crystal  space group  case  method  remark  highest Γ-point phonon frequency [cm^-1]
Cs<sub>3</sub>SeO<sub>4</sub>H  P-43m  lattice fixed to that of Cs<sub>3</sub>SO<sub>4</sub>H  r2SCAN meta-GGA  without LO-TO splitting  856
PbGeTe<sub>4</sub>  I422  (001) biaxial strain, ε<sub>∥</sub> = +1%, ε<sub>⊥</sub> = 0  DFT (PBEsol)  without LO-TO splitting  162